Relaxed structures from a DFT study of these cases:
- a Ga vacancy with added 2 H near the interface of Si3N4 on the polar faces of Al0.25Ga0.75N
- a Ga vacancy near the interface of Si3N4 on the polar faces of Al0.25Ga0.75N

They can include metastable forms and reference structures, such as a clean host or a free molecule. Learned potentials proposed many of the starting structures, and made any amorphous part.

A periodic cell (Al20Ga54H23N146Si50, net moment 1 μB), relaxed in r2SCAN:
293
Lattice="11.4786 0 0 -0.4415 11.4701 0 -0.3003 -0.2072 23.7841" pbc="T T T"
H 7.261 10.325 0.012
N 10.196 1.202 0.469
N 0.042 6.631 0.535
N 9.174 4.409 0.676
N 6.989 1.982 0.774
N 3.832 2.715 0.833
N 0.749 3.522 0.834
N 6.09 5.027 0.765
N 2.125 8.897 0.829
N 10.561 9.681 0.809
N 4.303 11.081 0.773
N 1.635 0.416 0.936
N 3.102 5.802 0.932
N 8.302 7.369 0.908
N 5.24 8.04 0.897
N 7.465 10.424 0.996
Ga 8.739 2.499 1.239
Al 0.404 1.679 1.348
Ga 10.138 7.857 1.322
Al 9.247 10.967 1.304
Ga 6.534 0.281 1.419
Ga 3.357 0.894 1.432
Ga 5.688 3.188 1.395
Ga 10.95 4.871 1.397
Ga 7.835 5.571 1.442
Al 4.761 6.268 1.444
Ga 1.793 7.047 1.365
Al 0.838 10.187 1.402
Ga 2.578 4.098 1.454
Ga 6.984 8.631 1.527
Ga 3.901 9.329 1.485
N 8.787 2.514 3.246
N 9.224 10.935 3.221
N 0.356 1.753 3.262
N 10.963 4.841 3.305
N 10.101 7.837 3.278
N 0.86 10.072 3.313
N 6.522 0.208 3.364
N 3.488 0.953 3.377
N 5.66 3.318 3.353
N 2.574 4.053 3.4
N 7.823 5.543 3.361
N 4.822 6.325 3.364
N 1.737 7.107 3.357
N 6.943 8.61 3.433
N 3.898 9.318 3.409
Ga 1.681 0.444 3.908
Ga 10.095 1.241 3.93
Ga 6.996 2.012 3.93
Al 3.04 5.825 3.921
Ga 10.544 9.641 3.918
Ga 3.901 2.751 3.985
Ga 0.802 3.515 3.963
Ga 9.201 4.285 3.95
Al 6.086 5.054 3.97
Ga -0.033 6.606 3.986
Ga 8.329 7.34 3.967
Al 5.215 8.074 4.005
Al 2.139 8.849 3.981
Ga 7.447 10.429 3.952
Ga 4.34 11.14 4.027
N 2.999 5.836 5.845
N 1.692 0.456 5.882
N 10.094 1.225 5.883
N 6.987 1.954 5.901
N 3.894 2.744 5.928
N 0.773 3.533 5.918
N 9.252 4.296 5.899
N 6.104 5.037 5.854
N -0.022 6.548 5.924
N 8.325 7.356 5.892
N 5.189 8.123 5.885
N 2.169 8.843 5.881
N 10.533 9.645 5.869
N 7.41 10.451 5.902
N 4.364 11.124 5.981
Al 6.542 0.209 6.525
Ga 8.762 2.497 6.513
Ga 5.668 3.256 6.531
Ga 2.566 4.045 6.519
Al 10.985 4.801 6.523
Ga 7.873 5.559 6.497
Ga 4.773 6.313 6.513
Al 1.719 7.088 6.485
Ga 6.977 8.636 6.497
Al 3.894 9.357 6.517
Ga 0.832 10.132 6.502
Ga 9.202 10.907 6.492
Ga 3.449 0.958 6.559
Ga 0.381 1.728 6.555
Ga 10.108 7.859 6.559
N 6.523 0.216 8.433
N 11.002 4.769 8.418
N 7.813 5.535 8.43
N 1.731 7.089 8.377
N 10.09 7.858 8.439
N 6.941 8.619 8.443
N 3.933 9.322 8.411
N 9.128 10.952 8.446
N 3.411 0.991 8.528
N 0.414 1.68 8.533
N 8.763 2.486 8.459
N 5.626 3.275 8.492
N 2.61 3.995 8.482
N 4.823 6.306 8.474
N 0.935 10.188 8.48
H 0.046 9.776 8.777
H 9.73 10.186 8.758
Ga 9.202 4.313 9.016
Al 6.106 5.026 9.046
Ga -0.069 6.632 8.999
Ga 8.354 7.365 8.985
Al 5.23 8.078 9.023
Ga 10.093 1.228 9.126
Ga 6.98 1.997 9.089
Al 3.895 2.749 9.099
Ga 0.838 3.51 9.128
Ga 3.015 5.805 9.085
Ga 2.187 8.825 9.121
Ga 7.382 10.396 9.093
Ga 4.303 11.13 9.063
Al 1.713 0.453 9.184
N 9.199 4.317 10.947
N 6.13 5.003 10.944
N -0.006 6.65 10.937
N 8.341 7.389 10.908
N 5.213 8.087 10.913
N 3.901 2.764 11.001
N 2.966 5.844 11.037
N 4.265 11.05 11.009
N 1.682 0.443 11.106
N 10.066 1.286 11.068
N 7.04 1.984 11.065
N 0.818 3.49 11.135
N 2.178 8.819 11.094
N 7.438 10.419 11.058
Ga 10.973 4.875 11.511
Ga 10.1 7.894 11.529
Ga 6.462 0.174 11.595
Al 8.785 2.588 11.577
Ga 5.67 3.234 11.627
Ga 7.867 5.628 11.567
Ga 4.785 6.273 11.554
Ga 6.987 8.598 11.554
Al 3.936 9.267 11.608
Ga 3.48 0.973 11.71
Al 0.35 1.704 11.665
Al 1.672 7.079 11.672
N 10.557 9.784 11.71
Ga 2.603 4.06 11.781
Ga 9.092 11.067 11.864
Ga 0.996 10.136 11.972
H 0.226 1.511 13.242
H 3.717 1.131 13.291
N 6.091 0.031 13.43
N 8.938 2.957 13.388
N 10.803 5.212 13.446
N 6.98 8.295 13.445
N 8.088 5.789 13.491
N 5.014 6.116 13.454
N 1.404 7.173 13.549
N 9.995 7.805 13.455
N 4.071 8.696 13.561
N 5.571 3.154 13.725
N 2.952 4.286 13.657
N 9.008 0.025 13.84
H 6.544 3.402 13.939
H -0.008 4.544 13.865
Si 9.157 4.579 13.929
N 1.633 9.853 13.862
Si 8.392 7.435 13.996
Si 5.496 7.624 14.044
H 4.274 9.632 13.953
Si -0.198 6.849 14.108
Si 4.555 4.666 14.212
H 0.444 2.657 14.294
Si 2.406 8.347 14.332
H 9.312 10.997 14.383
Si 5.589 1.363 14.454
Si 6.942 11.212 14.505
Si 8.824 1.751 14.586
N 0.552 3.397 15.001
Si 2.174 3.907 15.119
Si 0.91 10.615 15.135
N 7.244 1.412 15.162
N 1.523 0.818 15.387
N 10.678 10.652 15.538
N 9.207 4.332 15.597
N 3.373 2.747 15.708
N 8.474 7.883 15.701
N 4.652 0.472 15.778
N 10.092 1.849 15.778
N 5.696 7.663 15.757
N 6.582 10.19 15.795
N 4.708 4.847 15.945
N -0.382 6.807 15.861
Si 10.62 3.469 16.027
N 2.814 8.046 16.019
Si -0.104 0.816 16.141
Si 3.022 1.189 16.151
H 9.043 5.122 16.207
N 1.949 5.263 16.244
Si 7.039 8.602 16.295
Si 9.807 7.598 16.746
Si 4.539 3.356 16.842
Si 4.38 7.934 16.756
N 1.289 10.031 16.771
Si 5.263 10.874 16.788
H 6.423 2.078 16.928
Si 0.5 5.763 17.003
Si 3.442 5.405 17.054
Si -0.365 10.208 17.163
N 4.247 9.58 17.395
N 11.074 4.221 17.467
Si 2.513 9.167 17.465
N 5.696 2.378 17.585
H 6.812 6.052 17.687
N 2.592 1.363 17.796
N 10.298 8.924 17.797
N -0.148 0.326 17.866
N 9.398 6.443 17.934
N 6.854 0.131 18.035
N 4.06 6.707 17.957
N 7.087 8.775 18.008
N 3.49 4.015 18.054
H 2.034 0.626 18.2
N 0.607 6.756 18.44
H 8.744 2.147 18.508
Si 7.928 5.999 18.644
Si 7.372 10.368 18.738
Si 2.668 2.744 18.796
Si 10.062 3.893 18.908
Si 5.916 1.287 19.013
N 9.642 2.213 18.981
N 8.354 4.435 19.193
Si 10.567 6.519 19.221
N 2.11 8.851 19.197
Si 10.359 0.692 19.282
N 8.977 10.678 19.364
Si 10.109 9.302 19.501
Si 6.502 8.131 19.573
Si 4.275 6.283 19.679
N 4.977 -0.054 19.81
N 1.292 3.033 19.822
Si 1.604 7.271 19.799
N 10.929 4.986 19.93
N 3.807 2.313 19.984
N 5.425 4.91 20.019
N 2.564 5.864 20.13
N 7.499 6.867 20.098
N 4.895 7.929 20.128
N 6.4 2.485 20.233
N 9.9 7.774 20.17
N 6.638 9.76 20.173
Si 7.11 4.054 20.294
N 2.14 0.324 20.365
Si 1.718 10.068 20.439
Si 1.123 4.659 20.47
N -0.028 9.893 20.455
Si 4.894 3.378 20.615
Si 3.773 0.75 20.651
Si 4.781 9.743 20.659
Si 1.125 1.601 20.909
N 10.986 0.94 20.999
H -0.388 10.708 20.969
Si 8.695 7.377 21.322
N 0.705 7.373 21.417
H 0.164 8.237 21.376
N 3.138 9.882 21.532
Si 7.261 10.1 21.772
N 8.365 0.289 22.011
N 7.348 4.329 22.033
N 0.773 4.832 22.182
N 9.546 6.033 22.214
N 8.208 8.753 22.171
N 4.072 0.948 22.329
N 4.507 3.654 22.27
N 5.531 10.154 22.261
H 7.562 0.833 22.35
Si 9.805 1.261 22.375
N 1.667 2.301 22.394
N 10.107 3.041 22.374
H 5.472 6.146 22.395
Si -0.164 6.245 22.502
Si 8.957 4.409 22.687
Si 5.764 4.755 22.798
Si 4.049 10.833 22.81
Si 3.422 2.418 22.897
Si 0.369 3.353 22.896
H 1.9 8.67 23.591
H 10.207 9.451 23.569
H 7.944 7.314 23.681
H 4.966 7.888 23.66

A periodic cell (Al20Ga54H23N146Si50, net moment 1 μB), relaxed in r2SCAN:
293
Lattice="11.4786 0 0 -0.4415 11.4701 0 -0.3003 -0.2072 23.7841" pbc="T T T"
H 7.256 10.328 0.012
N 10.195 1.2 0.468
N 0.041 6.628 0.536
N 9.173 4.405 0.675
N 6.987 1.979 0.775
N 3.83 2.713 0.833
N 0.749 3.519 0.833
N 6.087 5.024 0.765
N 2.124 8.896 0.827
N 10.559 9.678 0.807
N 4.301 11.079 0.774
N 1.635 0.414 0.927
N 3.101 5.801 0.933
N 8.3 7.367 0.91
N 5.237 8.04 0.898
N 7.463 10.424 0.996
Ga 8.738 2.496 1.236
Al 0.405 1.675 1.345
Ga 10.137 7.855 1.321
Al 9.246 10.966 1.301
Ga 6.531 0.279 1.421
Ga 3.354 0.891 1.434
Ga 5.685 3.186 1.396
Ga 10.95 4.867 1.393
Ga 7.833 5.567 1.438
Al 4.76 6.267 1.443
Ga 1.793 7.047 1.364
Al 0.838 10.186 1.399
Ga 2.578 4.096 1.453
Ga 6.98 8.631 1.525
Ga 3.897 9.329 1.489
N 8.786 2.512 3.244
N 9.224 10.934 3.219
N 0.359 1.751 3.258
N 10.963 4.836 3.302
N 10.1 7.836 3.281
N 0.859 10.073 3.307
N 6.521 0.205 3.366
N 3.486 0.951 3.378
N 5.659 3.316 3.353
N 2.575 4.054 3.399
N 7.821 5.538 3.359
N 4.822 6.326 3.365
N 1.737 7.11 3.357
N 6.939 8.61 3.433
N 3.892 9.319 3.413
Ga 1.68 0.439 3.921
Ga 10.098 1.241 3.925
Ga 6.995 2.01 3.93
Ga 9.2 4.281 3.944
Al 3.04 5.826 3.92
Ga 10.549 9.647 3.914
Ga 3.899 2.748 3.986
Ga 0.805 3.51 3.96
Al 6.082 5.052 3.968
Ga -0.028 6.599 3.97
Ga 8.32 7.337 3.953
Al 5.209 8.077 4.007
Al 2.131 8.855 3.993
Ga 7.449 10.429 3.951
Ga 4.338 11.14 4.034
N 2.998 5.84 5.845
N 1.687 0.456 5.882
N 10.101 1.228 5.875
N 6.989 1.952 5.902
N 3.893 2.745 5.928
N 0.777 3.537 5.916
N 9.252 4.294 5.896
N 6.102 5.036 5.853
N -0.024 6.543 5.917
N 8.319 7.349 5.886
N 5.186 8.128 5.888
N 2.159 8.846 5.886
N 10.534 9.64 5.867
N 7.415 10.448 5.9
N 4.364 11.126 5.986
Al 6.546 0.206 6.528
Ga 8.766 2.49 6.51
Ga 5.667 3.252 6.531
Ga 2.57 4.048 6.52
Al 10.986 4.793 6.512
Ga 7.869 5.549 6.485
Ga 4.772 6.318 6.512
Al 1.722 7.098 6.484
Ga 10.107 7.848 6.452
Ga 6.971 8.641 6.491
Al 3.88 9.362 6.528
Ga 9.217 10.906 6.497
Ga 3.441 0.957 6.569
Ga 0.388 1.729 6.556
Ga 0.824 10.142 6.599
N 6.532 0.212 8.438
N 10.998 4.787 8.412
N 7.826 5.549 8.425
N 1.732 7.099 8.377
N 10.073 7.794 8.384
N 6.941 8.622 8.442
N 3.923 9.322 8.418
N 9.074 11.043 8.409
N 3.425 1.015 8.533
N 0.425 1.707 8.533
N 8.763 2.505 8.456
N 5.637 3.284 8.491
N 2.617 4.013 8.483
N 4.832 6.314 8.473
N 0.9 10.214 8.501
H 10.344 8.738 8.673
Ga 9.206 4.316 9.024
Al 6.108 5.03 9.046
Ga -0.012 6.586 9.018
Ga 8.287 7.35 9.01
Al 5.214 8.089 9.027
Ga 10.115 1.246 9.124
Ga 6.985 1.996 9.089
Al 3.902 2.761 9.101
Ga 0.852 3.515 9.13
Ga 3.024 5.823 9.087
Ga 2.108 8.888 9.114
Ga 7.408 10.391 9.105
Ga 4.291 11.13 9.06
Al 1.706 0.423 9.167
H 10.703 10.037 10.444
N 9.202 4.327 10.949
N 6.139 5.014 10.941
N -0.013 6.666 10.941
N 8.36 7.403 10.915
N 5.223 8.092 10.916
N 3.912 2.783 11.004
N 2.968 5.854 11.038
N 4.267 11.056 11.007
N 1.701 0.466 11.118
N 10.075 1.305 11.066
N 7.046 1.988 11.064
N 0.823 3.507 11.134
N 2.184 8.822 11.098
N 7.442 10.419 11.062
N 10.579 9.817 11.443
Ga 10.974 4.882 11.524
Ga 6.464 0.175 11.59
Al 8.79 2.595 11.576
Ga 5.68 3.243 11.631
Ga 7.871 5.635 11.58
Ga 4.789 6.279 11.556
Ga 10.11 7.917 11.602
Ga 6.989 8.603 11.571
Al 3.938 9.27 11.603
Ga 3.493 0.989 11.701
Al 0.362 1.718 11.665
Al 1.677 7.089 11.678
Ga 2.608 4.071 11.783
Ga 9.095 11.081 11.843
Ga 1.018 10.15 11.953
H 0.223 1.523 13.242
H 3.79 1.154 13.292
N 6.097 0.008 13.422
N 8.942 2.953 13.386
N 10.8 5.209 13.451
N 8.079 5.778 13.495
N 5.011 6.115 13.455
N 9.996 7.819 13.496
N 6.985 8.285 13.454
N 1.397 7.166 13.552
N 4.067 8.695 13.561
N 5.577 3.155 13.723
N 2.953 4.283 13.659
N 9.019 0.01 13.826
H 6.548 3.401 13.948
H -0.011 4.54 13.868
Si 9.153 4.574 13.932
N 1.611 9.846 13.852
Si 8.4 7.421 14.01
Si 5.494 7.622 14.047
H 4.27 9.63 13.953
Si -0.209 6.848 14.12
Si 4.557 4.662 14.212
H 0.442 2.656 14.295
Si 2.398 8.344 14.329
Si 5.577 1.346 14.432
H 9.32 10.987 14.381
Si 6.948 11.199 14.498
Si 8.825 1.743 14.579
N 0.551 3.394 15.005
N 7.244 1.399 15.145
Si 2.173 3.903 15.121
Si 0.903 10.611 15.133
N 1.521 0.814 15.384
N 10.672 10.651 15.539
N 9.204 4.328 15.6
N 3.371 2.742 15.707
N 8.467 7.864 15.716
N 4.651 0.462 15.771
N 10.089 1.844 15.775
N 5.691 7.659 15.759
N 6.586 10.183 15.794
N 4.71 4.841 15.945
N -0.381 6.797 15.872
Si 10.617 3.464 16.029
N 2.81 8.046 16.017
Si -0.106 0.814 16.142
Si 3.022 1.183 16.148
H 9.04 5.118 16.209
N 1.95 5.257 16.249
Si 7.037 8.594 16.299
Si 4.54 3.349 16.84
Si 9.807 7.589 16.753
Si 4.375 7.931 16.756
N 1.284 10.028 16.768
Si 5.264 10.868 16.783
H 6.421 2.066 16.922
Si 0.501 5.755 17.009
Si 3.444 5.398 17.055
Si -0.369 10.204 17.163
N 4.245 9.578 17.394
N 11.073 4.213 17.471
Si 2.51 9.165 17.462
N 5.697 2.369 17.581
H 6.811 6.048 17.691
N 2.592 1.357 17.794
N 10.298 8.919 17.8
N -0.15 0.322 17.866
N 9.399 6.436 17.943
N 6.854 0.125 18.035
N 4.058 6.703 17.957
N 7.084 8.77 18.011
N 3.493 4.008 18.055
H 2.033 0.622 18.199
N 0.607 6.749 18.446
H 8.742 2.142 18.509
Si 7.927 5.994 18.649
Si 7.371 10.363 18.739
Si 2.669 2.738 18.795
Si 10.06 3.888 18.91
Si 5.916 1.281 19.011
N 9.639 2.208 18.984
N 8.353 4.43 19.196
Si 10.567 6.513 19.228
N 2.108 8.848 19.197
Si 10.357 0.688 19.282
N 8.976 10.673 19.366
Si 10.108 9.297 19.503
Si 6.5 8.127 19.575
Si 4.274 6.279 19.679
N 4.977 -0.059 19.811
N 1.292 3.029 19.821
Si 1.605 7.268 19.8
N 10.927 4.979 19.935
N 3.806 2.308 19.984
N 5.424 4.906 20.02
N 2.564 5.86 20.132
N 7.498 6.863 20.102
N 4.893 7.925 20.129
N 6.397 2.48 20.232
N 9.9 7.771 20.175
N 6.637 9.756 20.175
Si 7.108 4.048 20.295
N 2.14 0.32 20.364
Si 1.717 10.065 20.439
Si 1.123 4.654 20.47
N -0.029 9.889 20.458
Si 4.892 3.374 20.613
Si 3.772 0.746 20.651
Si 4.78 9.74 20.659
Si 1.125 1.598 20.908
N 10.985 0.937 20.998
H -0.388 10.705 20.971
Si 8.694 7.374 21.325
N 0.705 7.369 21.419
H 0.165 8.234 21.379
N 3.137 9.879 21.532
Si 7.26 10.096 21.773
N 8.364 0.286 22.011
N 7.346 4.324 22.034
N 0.773 4.83 22.183
N 9.545 6.03 22.216
N 8.207 8.749 22.175
H 7.561 0.83 22.348
N 4.071 0.944 22.33
N 4.505 3.65 22.269
N 5.529 10.151 22.263
Si 9.804 1.258 22.373
N 1.667 2.298 22.393
N 10.106 3.038 22.374
H 5.47 6.143 22.394
Si -0.164 6.242 22.502
Si 8.956 4.405 22.686
Si 5.762 4.752 22.797
Si 4.047 10.83 22.811
Si 3.421 2.414 22.897
Si 0.369 3.35 22.895
H 1.903 8.669 23.59
H 10.204 9.446 23.567
H 7.943 7.315 23.683
H 4.96 7.889 23.661

A periodic cell (Al20Ga54H23N146Si50, net moment 1 μB), relaxed in r2SCAN:
293
Lattice="11.4786 0 0 -0.4415 11.4701 0 -0.3003 -0.2072 23.7841" pbc="T T T"
H 7.252 10.335 0.012
N 10.193 1.202 0.469
N 0.04 6.63 0.535
N 9.171 4.407 0.675
N 6.985 1.982 0.775
N 3.829 2.715 0.833
N 0.748 3.521 0.833
N 6.086 5.027 0.764
N 2.122 8.899 0.826
N 10.557 9.681 0.808
N 4.299 11.081 0.774
N 1.632 0.416 0.928
N 3.099 5.803 0.932
N 8.298 7.37 0.909
N 5.234 8.042 0.896
N 7.46 10.427 0.996
Ga 8.736 2.498 1.236
Al 0.403 1.677 1.347
Ga 10.136 7.858 1.319
Al 9.244 10.969 1.302
Ga 6.528 0.282 1.421
Ga 3.352 0.893 1.435
Ga 5.683 3.189 1.395
Ga 10.949 4.869 1.392
Ga 7.831 5.57 1.437
Al 4.759 6.269 1.442
Ga 1.792 7.05 1.363
Al 0.836 10.188 1.399
Ga 2.576 4.098 1.452
Ga 6.978 8.634 1.522
Ga 3.895 9.332 1.489
N 8.783 2.517 3.244
N 9.221 10.938 3.221
N 0.356 1.753 3.26
N 10.961 4.839 3.302
N 10.098 7.84 3.279
N 0.857 10.076 3.308
N 6.517 0.21 3.365
N 3.482 0.953 3.379
N 5.656 3.319 3.353
N 2.572 4.056 3.399
N 7.819 5.542 3.357
N 4.82 6.328 3.364
N 1.737 7.113 3.356
N 6.936 8.614 3.43
N 3.89 9.322 3.412
Ga 1.677 0.44 3.923
Ga 10.095 1.246 3.925
Ga 6.992 2.014 3.929
Ga 9.198 4.287 3.945
Al 3.038 5.829 3.92
Ga 8.319 7.342 3.949
Ga 10.547 9.65 3.914
Ga 7.443 10.433 3.949
Ga 3.896 2.75 3.986
Ga 0.803 3.514 3.961
Al 6.081 5.055 3.967
Ga -0.028 6.603 3.967
Al 5.207 8.079 4.006
Al 2.13 8.857 3.994
Ga 4.334 11.143 4.034
N 2.998 5.841 5.845
N 1.683 0.455 5.885
N 10.094 1.235 5.877
N 6.985 1.957 5.901
N 3.89 2.746 5.929
N 0.773 3.54 5.917
N 9.251 4.302 5.897
N 6.101 5.04 5.853
N -0.021 6.549 5.912
N 8.315 7.356 5.88
N 5.184 8.13 5.887
N 2.157 8.848 5.887
N 10.529 9.651 5.868
N 7.407 10.455 5.901
N 4.36 11.128 5.986
Al 6.537 0.211 6.527
Ga 8.759 2.5 6.507
Ga 5.663 3.256 6.53
Ga 2.568 4.05 6.521
Al 10.985 4.802 6.514
Ga 7.868 5.557 6.485
Ga 4.771 6.32 6.513
Al 1.723 7.1 6.486
Ga 10.11 7.865 6.451
Ga 6.969 8.643 6.49
Al 3.878 9.363 6.529
Ga 9.199 10.921 6.481
Ga 3.437 0.958 6.571
Ga 0.386 1.731 6.556
Ga 0.823 10.139 6.608
N 10.04 7.649 8.343
N 6.54 0.212 8.435
N 11.003 4.777 8.415
N 7.817 5.538 8.425
N 1.74 7.097 8.378
N 6.941 8.625 8.441
N 3.927 9.322 8.418
N 9.154 10.959 8.434
N 3.423 1.012 8.534
N 0.421 1.697 8.533
N 8.762 2.498 8.454
N 5.633 3.281 8.491
N 2.617 4.01 8.484
N 4.832 6.314 8.474
N 0.889 10.202 8.509
H 9.901 10.309 8.691
Ga 9.206 4.312 9.021
Al 6.101 5.026 9.048
Ga 0.003 6.589 9.029
Ga 8.272 7.346 9.019
Al 5.214 8.091 9.027
Ga 10.103 1.248 9.114
Ga 6.981 1.996 9.089
Al 3.9 2.757 9.102
Ga 0.855 3.506 9.132
Ga 3.026 5.82 9.088
Ga 2.109 8.891 9.112
Ga 7.41 10.398 9.094
Ga 4.297 11.13 9.057
Al 1.708 0.412 9.169
H 10.74 10.007 10.458
N 9.203 4.324 10.947
N 6.139 5.011 10.943
N -0.007 6.662 10.947
N 8.359 7.402 10.921
N 5.226 8.09 10.917
N 3.913 2.78 11.005
N 2.971 5.851 11.04
N 4.272 11.054 11.005
N 1.705 0.461 11.121
N 10.074 1.299 11.058
N 7.046 1.987 11.063
N 0.824 3.502 11.135
N 2.189 8.82 11.101
N 7.449 10.419 11.055
Ga 10.976 4.878 11.523
N 10.588 9.811 11.456
Ga 6.468 0.173 11.588
Al 8.791 2.592 11.575
Ga 5.681 3.241 11.633
Ga 7.871 5.631 11.581
Ga 4.79 6.278 11.558
Ga 10.113 7.912 11.601
Ga 6.991 8.605 11.572
Al 3.941 9.269 11.602
Ga 3.497 0.986 11.701
Al 0.362 1.712 11.662
Al 1.682 7.088 11.682
Ga 2.61 4.068 11.784
Ga 9.101 11.077 11.843
Ga 1.027 10.146 11.962
H 0.215 1.515 13.239
H 3.8 1.153 13.293
N 6.1 0.004 13.419
N 8.944 2.95 13.384
N 10.802 5.206 13.451
N 8.08 5.775 13.495
N 5.013 6.114 13.456
N 9.997 7.815 13.496
N 6.987 8.285 13.455
N 1.399 7.165 13.555
N 4.07 8.693 13.562
N 5.578 3.153 13.723
N 2.954 4.282 13.66
N 9.021 0.007 13.825
H 6.549 3.398 13.949
H -0.009 4.536 13.868
Si 9.154 4.571 13.931
N 1.617 9.845 13.857
Si 8.402 7.418 14.009
Si 5.496 7.621 14.047
H 4.273 9.628 13.954
Si -0.208 6.846 14.121
Si 4.559 4.661 14.212
H 0.444 2.653 14.296
Si 2.402 8.341 14.332
Si 5.576 1.342 14.429
H 9.322 10.985 14.38
Si 6.949 11.197 14.497
Si 8.827 1.74 14.578
N 0.553 3.391 15.005
N 7.245 1.396 15.143
Si 2.175 3.902 15.122
Si 0.906 10.609 15.135
N 1.523 0.813 15.384
N 10.675 10.648 15.54
N 9.205 4.324 15.6
N 3.373 2.74 15.707
N 8.469 7.862 15.716
N 4.652 0.46 15.77
N 10.091 1.841 15.774
N 5.693 7.657 15.76
N 6.588 10.182 15.794
N 4.711 4.839 15.945
N -0.38 6.795 15.873
Si 10.618 3.462 16.029
N 2.812 8.044 16.02
Si -0.105 0.812 16.142
Si 3.023 1.181 16.148
H 9.039 5.115 16.208
N 1.951 5.256 16.249
Si 7.039 8.593 16.299
Si 4.541 3.348 16.84
Si 9.808 7.587 16.753
Si 4.377 7.93 16.758
N 1.286 10.027 16.77
Si 5.266 10.867 16.783
H 6.42 2.063 16.921
Si 0.502 5.754 17.009
Si 3.445 5.397 17.056
Si -0.368 10.202 17.164
N 4.247 9.576 17.395
N 11.074 4.212 17.471
Si 2.512 9.164 17.464
N 5.697 2.366 17.581
H 6.812 6.047 17.691
N 2.595 1.355 17.794
N 10.298 8.918 17.8
N -0.149 0.321 17.867
N 9.399 6.435 17.944
N 6.854 0.124 18.035
N 4.06 6.701 17.958
N 7.085 8.769 18.012
N 3.494 4.006 18.055
H 2.037 0.618 18.199
N 0.607 6.748 18.446
H 8.742 2.141 18.508
Si 7.928 5.993 18.649
Si 7.371 10.362 18.739
Si 2.669 2.737 18.795
Si 10.06 3.887 18.91
Si 5.917 1.28 19.011
N 9.639 2.207 18.983
N 8.353 4.429 19.196
Si 10.568 6.512 19.228
N 2.11 8.847 19.198
Si 10.358 0.687 19.282
N 8.977 10.672 19.366
Si 10.109 9.297 19.504
Si 6.501 8.126 19.576
Si 4.275 6.278 19.68
N 4.977 -0.06 19.811
N 1.292 3.028 19.821
Si 1.606 7.267 19.801
N 10.928 4.978 19.935
N 3.806 2.307 19.984
N 5.425 4.905 20.02
N 2.565 5.859 20.133
N 7.498 6.862 20.102
N 4.894 7.925 20.13
N 6.398 2.479 20.232
N 9.901 7.77 20.175
N 6.638 9.756 20.176
Si 7.108 4.048 20.295
N 2.14 0.319 20.365
Si 1.717 10.064 20.44
Si 1.123 4.653 20.471
N -0.029 9.889 20.458
Si 4.893 3.373 20.614
Si 3.773 0.745 20.651
Si 4.781 9.739 20.66
Si 1.125 1.597 20.908
N 10.985 0.936 20.999
H -0.388 10.704 20.971
Si 8.694 7.373 21.324
N 0.706 7.369 21.419
H 0.165 8.234 21.378
N 3.137 9.879 21.534
Si 7.26 10.095 21.774
N 8.365 0.285 22.012
N 7.346 4.324 22.034
N 0.773 4.829 22.183
N 9.545 6.029 22.215
N 8.207 8.748 22.176
H 7.561 0.83 22.348
N 4.071 0.945 22.33
N 4.505 3.65 22.269
N 5.53 10.151 22.264
Si 9.804 1.258 22.374
N 1.666 2.298 22.393
N 10.106 3.038 22.374
H 5.471 6.143 22.393
Si -0.164 6.242 22.501
Si 8.955 4.405 22.686
Si 5.762 4.753 22.796
Si 4.047 10.831 22.811
Si 3.42 2.415 22.897
Si 0.368 3.35 22.895
H 1.901 8.672 23.589
H 10.202 9.45 23.567
H 7.942 7.318 23.682
H 4.957 7.891 23.659
